DFT results

HSE run on tetragonal Cr1 Cs1 Na2 S4 (space group No. 121) finished: computed E_g (direct) = 1.64 eV
HSE run on orthorhombic Ag1 Cl1 Hg1 (space group No. 31) finished: computed E_g (direct) = 0.71 eV, computed energy gap including spin-orbit interaction = 0.22 eV, computed smallest direct gap including spin–orbit coupling (SOC) = 0.44 eV
HSE run on Ag2Te2O5 (space group Ima2) finished: computed E_g (direct) = 3.39 eV, computed energy gap including spin-orbit interaction = 3.08 eV, computed smallest direct gap including spin–orbit coupling (SOC) = 3.33 eV
HSE run on orthorhombic O1 Sr1 Te1 Zn1 (space group No. 62) finished: computed E_g (direct) = 2.83 eV, computed energy gap including spin-orbit interaction = 2.69 eV, computed smallest direct gap including spin–orbit coupling (SOC) = 2.69 eV